The random-alloy phase of ZnxSn1−xSe (x = 0.629) in F-43m was studied in DFT (r2SCAN) (remark: The cell didn't keep the structure that is given, since its atoms moved up to 2.2 Å from their sites, so its values are those of a distorted form), where its heat of mixing equals 2.9 meV atom⁻¹, its regular-solution interaction parameter equals 0.025 eV per shared site, its mass density equals 5.28 g/cc and its (V − V_Vegard)/V_Vegard equals -7.0 %.